First-principles data

formula & symmetry & method & result \\
\hline
MgMnRu2 & P4/mmm & DFT-r2SCAN & electrons per atom (filled shells, Mn 3d) 5.5; band centre from the Fermi level (filled shells, Mn 3d) -2.75 eV; electrons per atom (filled shells, Ru 4d) 7.6; band centre from the Fermi level (filled shells, Ru 4d) -2.26 eV \\
In$_2$Zr$_6$ON & I4/mmm, tetragonal & DFT-r2SCAN & electrons per atom (filled shells, Zr 4d) 2.9; band centre from the Fermi level (filled shells, Zr 4d) -2.14 eV; electrons per atom (filled shells, In 5s) 1.1; band centre from the Fermi level (filled shells, In 5s) -6.57 eV; electrons per atom (filled shells, In 5p) 2.4; band centre from the Fermi level (filled shells, In 5p) -2.61 eV \\
Pd$_3$Ba$_2$As & Pmm2, orthorhombic & DFT-r2SCAN & electrons per atom (filled shells, As 4p) 4.1; band centre from the Fermi level (filled shells, As 4p) -2.66 eV \\
TaSc$_3$O$_7$ & Cmcm, orthorhombic & DFT-r2SCAN & electrons per atom (filled shells, Sc 3d) 1.1; band centre from the valence band top (filled shells, Sc 3d) -2.72 eV; electrons per atom (filled shells, Ta 5d) 2.3; band centre from the valence band top (filled shells, Ta 5d) -4.48 eV; electrons per atom (filled shells, O 2p) 5.0; band centre from the valence band top (filled shells, O 2p) -2.48 eV \\
MnFr$_2$Cl$_6$ & Fm-3m, cubic & r2SCAN+U+rVV10 & electrons per atom (filled shells, Mn 3d) 5.0; band centre from the valence band top (filled shells, Mn 3d) -3.66 eV; electrons per atom (filled shells, Cl 3p) 5.5; band centre from the valence band top (filled shells, Cl 3p) -1.33 eV \\
LiCl$_3$ & P2$_1$/m, monoclinic & r2SCAN+rVV10 & electrons per atom (filled shells, Cl 3p) 5.2; band centre from the valence band top (filled shells, Cl 3p) -2.04 eV \\
Zn$_4$AuPdLa$_2$ & Amm2, orthorhombic & DFT-r2SCAN & electrons per atom (filled shells, Au 5d) 9.6; band centre from the Fermi level (filled shells, Au 5d) -5.20 eV; electrons per atom (filled shells, Zn 3d) 10; band centre from the Fermi level (filled shells, Zn 3d) -7.37 eV \\
Ga$_{16}$Ir$_3$La$_4$ & P4/mmm, tetragonal & DFT-r2SCAN & electrons per atom (filled shells, Ga 4s) 1.1; band centre from the Fermi level (filled shells, Ga 4s) -6.27 eV; electrons per atom (filled shells, Ga 4p) 2.0; band centre from the Fermi level (filled shells, Ga 4p) -3.28 eV \\